DFT-r2SCAN run on hexagonal Be4HfO7Pb [P63mc] finished: magnetization M = 0.00 μB per atom
DFT-r2SCAN run on trigonal Li3Mo4N16Si4Ti3 [P-3m1], (0001) face finished: surface energy = 0.04 J/m²